DFT results

| Compound | Space group | System | Functional | Remark | Result |
|---|---|---|---|---|---|
| Fe3CuSb12 | R-3 | neutral Fe vacancy, 32-atom cell, from the pure elements | DFT-r2SCAN | doubtful | energy of formation 1.0 eV |
| Co₃NiPt₄ | I4/mmm | - | EAM (force field) | - | cell volume per atom 13 Å³ per atom |
| PtAuAgZn | P4mm | (110) surface, 4.1 Å film | DFT-PBEsol | - | surface energy γ 1.5 J m-2 |
| SrOs2O6 | P-31m | - | DFT-HSE06 | doubtful | computed band-gap energy 0.3 eV |
| Ni₂B | Pnma | neutral interstitial oxygen, 24-atom cell | DFT (LDA) | - | density of electronic states g(E) within roughly 0.4 eV on either side of the Fermi level 0.491 states/eV per atom |
| (101̄0)-oriented HfTiInN surface | P3̄m1 | 8.2 Å film | PET-MAD-S 1.6 (machine-learned potential) | - | surface energy γ 2.4 J m-2 |
| NbWMoS₆ | P3m1 | selenium incorporated on the sulfur sublattice (site 1 of 6), 1 in 24 | mBEEF | doubtful: it includes the strain energy of another functional's geometry | energy of substitution 0.5 eV |
| SiO₂ | R3̄ | gallium incorporated on the silicon sublattice, 1 in 12 | r2SCAN+rVV10 | - | total magnetic moment per cell 1 μB; largest atomic spin magnetic moment 0.415 μB |
| Y₄CoCu₃ | Pmm2 | iron incorporated on the copper sublattice (site 3 of 3), 1 in 12 | DFT-HSE06 | doubtful: it includes the strain energy of another functional's geometry | energy of substitution 2.5 eV |
| (112̄0)-oriented Mg₄PtPdGe₂ surface | P6̄m2 | 6.6 Å film | DFT-HSE06 | - | computed band-gap energy 0.0 eV |
| HfNb₂Se₆ | - | tantalum incorporated on the niobium sublattice in a sheet, 1 in 6 | optB88-vdW | doubtful: the cells may differ in a second way, such as a distortion that only some of them made, so their differences needn't come from the stated change | density of electronic states g(E) within roughly 0.4 eV on either side of the Fermi level 0.348 states/eV per atom |
| (110)-oriented cubic K₂GeF₆ surface | - | 11.6 Å film | DFT (LDA) | doubtful: it includes the strain energy of another functional's geometry | surface energy γ 0.2 J m-2 |
| Hg₂GeSe₄ | I4̄ | lithium incorporated on the mercury sublattice (site 2 of 2), 1 in 10 | N12 | doubtful: it includes the strain energy of another functional's geometry | energy of substitution -0.5 eV |
| (010)-oriented Pd₄BiAs₃ surface | Imm2 | 18.0 Å film | DFT-HSE06 | - | density of electronic states g(E) within roughly 0.2 eV on either side of the Fermi level 0.397 states/eV per atom |
| (101)-oriented Sr₂PdIn₂Sn₄ surface | I4/mmm | 22.7 Å film | DFT-HSE06 | doubtful: it includes the strain energy of another functional's geometry | surface energy γ 0.5 J m-2 |
| (010)-oriented Cu₂ZnSiO₄ surface | C2/m | 4.2 Å film | HSE12 | - | computed band-gap energy 2.0 eV |
| Ba4Cu3O6Se | Im-3m | neutral O vacancy, 28-atom cell, from the pure elements | DFT-r2SCAN | - | energy of formation 2.8 eV |
| ordered Cd₀.₄Hg₀.₄Zn₀.₂S | Cm | - | HSE12s | - | computed band-gap energy 1.6 eV |
| TiIr₂ | Cmmm | - | DFT-r2SCAN | - | formation energy -0.9 eV atom⁻¹ |
| ordered TiIrCoGa₀.₅Al₀.₅ | P4̄m2 | niobium incorporated on the titanium sublattice (site 1 of 2), 1 in 8 | DFT-PBEsol | - | density of electronic states g(E) within roughly 0.4 eV on either side of the Fermi level 0.552 states/eV per atom; spin polarization near the Fermi level 33.54 %; total magnetic moment per cell 8.97 μB; largest atomic spin magnetic moment 1.051 μB |
| Sr4CaO5 | I4/m | (001) surface, 10.1 Å film | DFT-PBEsol | - | computed minimum vertical band gap 2.628 eV |
| LaZnAl | C2/m | - | MACE-MPA-0 (machine-learned potential) | - | formation energy -0.4 eV atom⁻¹ |
| rhombohedral BiAlO₃ | - | phosphorus incorporated on the aluminum sublattice, 12.5% P | DFT-HSE06 | - | computed widest DOS gap near the Fermi level E_F 2.796 eV; computed energy separation between the highest filled and lowest empty states 2.796 eV |
| Fe₃Ga₂Si₄ | Cmcm | - | SevenNet-0 (machine-learned potential) | - | cell volume per atom 12 Å³ per atom |
| (112̄0)-oriented YNi₂In surface | R3̄m | 4.4 Å film | DFT-PBEsol | - | work function Φ 3.1 eV |
| Sr₃Zn₂Sn₂ | Immm | - | BEEF-vdW | doubtful: it includes the strain energy of another functional's geometry | formation energy -0.5 eV atom⁻¹ |
| GeSi3 | Pm | Sb substituting for Ge (next to 3 Ge and 1 Si), 1 in 8 | WC | - | computed energy separation between the highest filled and lowest empty states 0.000 eV |
| ScHfPd₆ | P4/mmm | cobalt incorporated on the palladium sublattice (next to 8 Pd and 4 Sc), 1 in 24 | r2SCAN+rVV10 | doubtful | energy of substitution 1.3 eV |
| La₂Pt₃NiIn₂ | P3m1 | neutral nickel on the platinum site (next to 3 In, 4 La, 1 Ni and 3 Pt), 32-atom cell, from the pure elements | r2SCAN+rVV10 | - | energy of formation 1.3 eV |
| (101)-oriented FeBi₂ surface | I4/mcm | 10.9 Å film | WC | doubtful: it includes the strain energy of another functional's geometry | surface energy γ 0.5 J m-2 |
| CoI2O6 | P21 | N substituting for O (site 1 of 6), 1 in 24 | DFT-PBEsol | - | energy of substitution 3.3 eV |
| TaPd₅Al | P4/mmm | - | DFT-PBEsol | - | density of electronic states g(E) within roughly 0.4 eV on either side of the Fermi level 0.460 states/eV per atom |